* monoclinic In3TiSn2O6 in C2/m, no. 12: DFT-LDA (remark: doubtful) spin polarization P close to the Fermi level 0.48 %
* TiAu, (100) film, about 14 Å thick, with Ag for the outermost Au: DFT (PBEsol) net magnetic moment μ 0.38 μB per atom
* cubic ZrZn in Pm-3m, no. 221, Ga replacing Zn (Ga_Zn), 1 in 16: DFT (PBEsol) electronic density of states near the Fermi level (within about 0.4 eV) 0.538 states/eV per atom
* LaRhSi in P213, Ga substituting for Si, 1 in 8: vdW-DF2 (remark: doubtful: it includes the strain energy of another functional's geometry) energy of substitution 0.55 eV
* (010) monoclinic HfZr2MoC4 surface in C2/m, no. 12, 4.8 Å film: HSE12 WF 3.64 eV
* (010) monoclinic Ti3VC2N2 surface in C2/m, no. 12, 6.0 Å film: DFT (PBEsol) specific surface energy 3.12 J m⁻²
* (001) tetragonal HfFeGe surface in I4/mmm, no. 139, 13.1 Å film: r2SCAN meta-GGA WF 3.40 eV
* BaAl2Si2 in I4/mmm, (101) surface, 16.0 Å film: HSE06 hybrid DFT WF 4.14 eV
* orthorhombic La6Ag5Al in Cmmm, no. 65: PET-MAD-S 1.6 (machine-learned potential) (remark: without LO-TO splitting) top zone-centre optical mode 204 cm⁻¹
* (101) tetragonal Zr5Ru4Cu surface in P4/mmm, no. 123, 12.6 Å film: HSE06 hybrid DFT (remark: doubtful: it includes the strain energy of another functional's geometry) specific surface energy 2.60 J m⁻²
* B1 scandium monosulphide, C replacing S (C_S), 1 in 16: r2SCAN meta-GGA energy of substitution 1.84 eV
* (110) tetragonal Al2PSb surface in I-42d, no. 122, 6.2 Å film: DFT-LDA (remark: doubtful: it includes the strain energy of another functional's geometry) specific surface energy 0.92 J m⁻²
* rhombohedral PtPd2Te3Se3 in R3, no. 146, 2D form, 1 layer: HSE06+D3(BJ) theoretical electronic band gap 0.92 eV
* Co3Ni in Pmmn, (100) surface, 6.0 Å film: r2SCAN meta-GGA electronic density of states near the Fermi level (within about 0.2 eV) 0.664 states/eV per atom, spin polarization P close to the Fermi level -63.01 %, maximum site-projected spin moment 1.902 Bohr magnetons
* (010) monoclinic IrTe5 surface in C2/m, no. 12, 4.1 Å film: r2SCAN meta-GGA average nearest-neighbor distance 2.591 Å, slab thickness between the outermost nuclei 2.709 Å, minimum interatomic distance 2.510 Å
* tetragonal CdRh2O4 in I4_1/amd, no. 141, Pt replacing Rh (Pt_Rh), 1 in 8: AK13 theoretical largest gap near EF 1.343 eV, theoretical electronic gap between occupied and empty levels 0.000 eV
* triclinic MgPb2SnS4 in P-1, no. 2, Bi replacing Mg (Bi_Mg), 1 in 4: PET-MAD-S 1.6 (machine-learned potential) energy of substitution 2.77 eV
* rhombohedral SrCd12C13N26 in R-3, no. 148: HSE06 hybrid DFT theoretical largest gap near EF 3.691 eV, theoretical electronic gap between occupied and empty levels 3.691 eV
* trigonal Ti3GaCN in P-3m1, no. 164, neutral vacancy on the Ti sublattice (V_Ti) (next to 3 N), 48-atom cell: r2SCAN meta-GGA electronic density of states near the Fermi level (within about 0.4 eV) 0.351 states/eV per atom
* (110) Heusler NbCo2Al surface in Fm-3m, no. 225, 8.3 Å film: r2SCAN meta-GGA (remark: doubtful: it includes the strain energy of another functional's geometry) specific surface energy 2.66 J m⁻²
* (11-20) trigonal Mg2SeTe surface in P3m1, no. 156, 13.2 Å film: PBEsol+D3(BJ) electron affinity (EA) 3.54 eV
* cubic Ta2Co6B in Fm-3m, no. 225: MACE-MPA-0 (machine-learned potential) E_form -0.32 eV atom⁻¹
* orthorhombic Sr3PdP4 in Immm, no. 71, Ba replacing Sr (Ba_Sr) (8-fold site), 1 in 12: r²SCAN+SOC energy of substitution 0.04 eV
* rhombohedral scandium sesquitelluride in R-3, no. 148: r2SCAN meta-GGA elastic constant C33 69.95 GPa, elastic constant C44 28.31 GPa, Voigt-Reuss-Hill Poisson ratio ν_VRH 0.225, polycrystalline longitudinal sound velocity 3.828 km s⁻¹, polycrystalline transverse sound velocity 2.280 km s⁻¹, θD from the mean sound velocity 240.1 K